DFT results

GaB2P2Sb (No. 156)
functional: r²SCAN
enthalpy of formation: -0.02 eV atom⁻¹

intermetallic RhCo (No. 221)
functional: r²SCAN
remark: doubtful: it includes the strain energy of another functional's geometry
enthalpy of formation: -0.01 eV atom⁻¹

Mo2GaC (P-6m2)
functional: r²SCAN
enthalpy of formation: -0.09 eV atom⁻¹

CSe2 (No. 62)
functional: LDA
enthalpy of formation: 0.86 eV atom⁻¹

intermetallic SrIn (No. 166), initialized in the R-3m phase
functional: PET-OMAD-S (machine-learned potential)
enthalpy of formation: -0.35 eV atom⁻¹

CsHgNO3Cl2 (P63/mmc)
functional: MACE-MPA-0 (machine-learned potential)
enthalpy of formation: -1.02 eV atom⁻¹

ScAuS2 (R-3m)
functional: GGA-PBEsol
enthalpy of formation: -0.97 eV atom⁻¹

Rb2PdPtO4 (rubidium palladium platinum oxide) (No. 1)
functional: r²SCAN
enthalpy of formation: -1.02 eV atom⁻¹